{"formula": "CaHgPH", "sg": "R-3m", "xc": "MACE-MPA-0+D3(BJ) (machine-learned potential)", "bulk modulus [GPa]": 52}